First-principles data

| Formula | Symmetry | Case | Method | Remark | Result |
|---|---|---|---|---|---|
| CuAu-I Ga0.5Al0.5As | - | B_Ga center, ordered structure, atoms exchanged with the bulk elements | HSE | not checked against measurements | formation energy with Fermi level in mid gap 1.78 eV; most stable charge with Fermi level in mid gap 0.00 e; formation energy with Fermi level at valence band top (charge 0) 1.78 eV |
| Te-I | - | Ge_Te center, μi = μi(pure element) for every species | r²SCAN+rVV10 with HSE06 band edges | an unsure finite-size correction; not checked against measurements | formation energy with Fermi level in mid gap 0.64 eV; most stable charge with Fermi level in mid gap -2 e |
| c-In2O3 | - | Li_i center, μi = μi(pure element) for every species | rev-vdW-DF2 with HSE06 band edges | a lower state may be missing; not checked against measurements | formation energy with Fermi level in mid gap -2.38 eV; most stable charge with Fermi level in mid gap 1 e |
| anatase TiO2 | #141 | Sc_Ti center, μi = μi(pure element) for every species | rev-vdW-DF2 with HSE06 band edges | not checked against measurements | formation energy with Fermi level in mid gap 0.51 eV; most stable charge with Fermi level in mid gap -1 e |
| monoclinic As2Se3 | P21/c | interstitial F, with the pure elements as reservoirs | rev-vdW-DF2 with HSE06 band edges | a lower state may be missing; not checked against measurements | formation energy with Fermi level in mid gap -2.02 eV; most stable charge with Fermi level in mid gap -1 e |
| 2H-MoS2 | #194 | Sb_Mo center, μi = μi(pure element) for every species | HSE | a hybrid suits this metal reservoir poorly; not checked against measurements | formation energy with Fermi level in mid gap 5.37 eV; most stable charge with Fermi level in mid gap -1 e; formation energy with Fermi level at valence band top (charge 0) 5.87 eV; formation energy with Fermi level at valence band top (charge -1) 6.09 eV |
| Si | - | Sb_Si center, μi = μi(pure element) for every species | HSE | not checked against measurements | formation energy with Fermi level in mid gap 0.64 eV; most stable charge with Fermi level in mid gap 1 e; formation energy with Fermi level at valence band top (charge +1) 0.07 eV |
| zincblende Ge0.5Si0.5 | - | Mn_i center, μi = μi(pure element) for every species | r²SCAN with HSE06 band edges | a lower state may be missing; not checked against measurements | formation energy with Fermi level in mid gap 1.78 eV; most stable charge with Fermi level in mid gap 1 e |
| ordered Ge0.25Si0.75 | #115 | Ti_Si center, ordered alloy, 2g site coordinated by 2 Si and 2 Ge (mean distance 2.38 Å), elemental reservoirs | HSE | a hybrid suits this metal reservoir poorly; not checked against measurements | formation energy with Fermi level in mid gap 1.86 eV; most stable charge with Fermi level in mid gap 0.00 e; formation energy with Fermi level at valence band top (charge 0) 1.86 eV; formation energy with Fermi level at valence band top (charge -1) 2.68 eV |
| ferroelectric orthorhombic ZrO2 | - | Co_i center, μi = μi(pure element) for every species | r²SCAN with HSE06 band edges | a lower state may be missing; not checked against measurements | formation energy with Fermi level in mid gap 2.53 eV; most stable charge with Fermi level in mid gap 1 e |
| ferroelectric NbLiO3 | #161 | Cr_Nb center, μi = μi(pure element) for every species | rev-vdW-DF2 with HSE06 band edges | not checked against measurements | formation energy with Fermi level in mid gap 4.05 eV; most stable charge with Fermi level in mid gap 1 e |
| α-TeO2 | #92 | F_i center, μi = μi(pure element) for every species | HSE | a lower state may be missing; not checked against measurements | formation energy with Fermi level in mid gap -1.21 eV; most stable charge with Fermi level in mid gap -1 e; formation energy with Fermi level at valence band top (charge +1) -1.91 eV; formation energy with Fermi level at valence band top (charge -1) 0.89 eV |
| AlN | - | O_N center, μi = μi(pure element) for every species | r²SCAN with HSE06 band edges | not checked against measurements | formation energy with Fermi level in mid gap -2.19 eV; most stable charge with Fermi level in mid gap 1 e |
| cristobalite-like germanium diselenide | I-42d | gadolinium dopant on a germanium site, each chemical potential set to the energy per atom of the pure element | r²SCAN+rVV10 with HSE06 band edges | not converged with the cell's size; the guest's 4f shell is frozen; not checked against measurements | formation energy with Fermi level in mid gap -2.78 eV; most stable charge with Fermi level in mid gap -1 e |
| Si2CN4 | #41 | F_N center, substitution at the 8b Wyckoff site, 1-fold coordinated by carbon, mean distance 1.21 Å, chemical potentials set to those of the pure elements | HSE | not checked against measurements | formation energy with Fermi level in mid gap -1.81 eV; most stable charge with Fermi level in mid gap 0.00 e; formation energy with Fermi level at valence band top (charge 0) -1.81 eV |
| monoclinic HfO2 | #14 | Br_O center, Wyckoff position 4e, coordinated by 3 Hf and 1 O at 2.19 Å on average, Δμi = 0 for all elements (elemental references) | rev-vdW-DF2 with HSE06 band edges | not converged with the cell's size; not checked against measurements | formation energy with Fermi level in mid gap 5.78 eV; most stable charge with Fermi level in mid gap 1 e |
| rutile GeO2 | #136 | B_Ge center, μi = μi(pure element) for every species | rev-vdW-DF2 with HSE06 band edges | not checked against measurements | formation energy with Fermi level in mid gap 1.51 eV; most stable charge with Fermi level in mid gap -1 e |
| ferroelectric TaLiO3 | - | F_O center, μi = μi(pure element) for every species | HSE | not checked against measurements | formation energy with Fermi level in mid gap -1.52 eV; most stable charge with Fermi level in mid gap 1 e; formation energy with Fermi level at valence band top (charge +1) -4.26 eV; formation energy with Fermi level at valence band top (charge 0) 0.93 eV |
| ScAl7N8 | Cm | La on Sc's site, an ordered alloy, with the pure elements as reservoirs | HSE | a hybrid suits this metal reservoir poorly; not checked against measurements | formation energy with Fermi level in mid gap 3.54 eV; most stable charge with Fermi level in mid gap 0.00 e; formation energy with Fermi level at valence band top (charge +2) 2.40 eV; formation energy with Fermi level at valence band top (charge +1) 2.58 eV; formation energy with Fermi level at valence band top (charge 0) 3.54 eV |
| h-BN | #194 | Ta_B center, μi = μi(pure element) for every species | HSE | a hybrid suits this metal reservoir poorly; not checked against measurements | formation energy with Fermi level in mid gap 6.02 eV; most stable charge with Fermi level in mid gap 1 e; formation energy with Fermi level at valence band top (charge +2) 1.29 eV; formation energy with Fermi level at valence band top (charge +1) 3.26 eV; formation energy with Fermi level at valence band top (charge 0) 6.37 eV; formation energy with Fermi level at valence band top (charge -1) 10.78 eV |
| tetragonal perovskite TiPbO3 | - | Nb_Ti center, μi = μi(pure element) for every species | rev-vdW-DF2 with HSE06 band edges | not checked against measurements | formation energy with Fermi level in mid gap 0.80 eV; most stable charge with Fermi level in mid gap 1 e |
| Al7BN8 | Cm | As on B's site, an ordered alloy, with the pure elements as reservoirs | r²SCAN with HSE06 band edges | not checked against measurements | formation energy with Fermi level in mid gap 2.93 eV; most stable charge with Fermi level in mid gap 2 e |
| ordered Ga0.125Al0.875N | #8 | As_Al center, atomically ordered alloy, substitution at the 2a Wyckoff site, 4 neighbouring N atoms, average site–N distance 1.90 Å, atoms exchanged with the pure elements | r²SCAN with HSE06 band edges | not checked against measurements | formation energy with Fermi level in mid gap 5.57 eV; most stable charge with Fermi level in mid gap 2 e |
| B-Ta2O5 | #15 | Y_Ta center, μi = μi(pure element) for every species | HSE | a hybrid suits this metal reservoir poorly; not checked against measurements | formation energy with Fermi level in mid gap 1.21 eV; most stable charge with Fermi level in mid gap -2 e; formation energy with Fermi level at valence band top (charge 0) 3.63 eV; formation energy with Fermi level at valence band top (charge -1) 4.79 eV; formation energy with Fermi level at valence band top (charge -2) 5.97 eV |